Computed values

[PBEsol on HSE06 geometries] diamond cubic Si [Fd-3m], Au on Si's site next to Sn on Si's site, charge +1, spin 1, about C3v symmetry, nucleus: Si with 4 Si at 2.34 to 2.36 Å, 3.91 Å from the atom with the most spin, mean of 6 alike (remark: the ground state is unsure; the isotropic part lacks core polarization): isotropic hyperfine constant a(²⁹Si) = -3.61 MHz, anisotropic ²⁹Si hyperfine constant b (A∥ = a + 2b) = -1.82 MHz
[DD-PBE0 on HSE06 geometries] 4H-SiC [P63mc], Ca on Si's site, 4H polytype, charge -1, spin 1/2, on the quasi-cubic site of Si, about Cs symmetry, nucleus: Si with 4 C at 1.85 to 1.89 Å, 4.44 Å from the atom with the most spin, mean of 2 alike (remark: rough, as it's sensitive to the k-mesh; the isotropic part lacks core polarization): isotropic hyperfine constant a(²⁹Si) = -1.52 MHz, anisotropic ²⁹Si hyperfine constant b (A∥ = a + 2b) = -2.53 MHz
[DD-PBE0 on HSE06 geometries] sinoite (Si2N2O), Mn dopant on a Si site (Mn_Si), charge 0, spin 3/2, about C1 symmetry, nucleus: Si with 1 O at 1.62 Å and 3 N at 1.70 to 1.73 Å, 3.02 Å from the atom with the most spin (remark: the isotropic part lacks core polarization): isotropic hyperfine constant a(²⁹Si) = -6.46 MHz, anisotropic ²⁹Si hyperfine constant b (A∥ = a + 2b) = -0.74 MHz
[HSE06] β-Si3N4, C–Mg defect pair (C_N–Mg_Si), charge 0, spin 1/2, on the N site with 3 Si at a mean 1.73 Å, about C1 symmetry, nucleus: Si with 4 N at 1.63 to 1.99 Å, 2.9 Å from the atom with the most spin (remark: the isotropic part lacks core polarization): isotropic hyperfine constant a(²⁹Si) = -30.6 MHz, anisotropic ²⁹Si hyperfine constant b (A∥ = a + 2b) = -4.05 MHz